Crystal  Space group  Functional  ΔEf [eV atom⁻¹]
TiV₂O₇  P2₁/c  r2SCAN+U  -2.59
Cs₂RbGaOS₂  P2₁/c  r2SCAN  -1.50
Li₂PdAg  Fm3̄m  r2SCAN  -0.30
Mg₅Ag₂Sb₄  I4̄2m  r2SCAN  -0.36
Ti₃Ru₅B₂  P4/mbm  r2SCAN  -0.67
LuYPd₄Ag₄  Amm2  r2SCAN  -0.58
Ti₁₀CuGa₂Sb₅  Cm  r2SCAN+rVV10  -0.60
ordered Ga₀.₅Al₀.₅Sb  P4̄m2  HSEsol  -0.24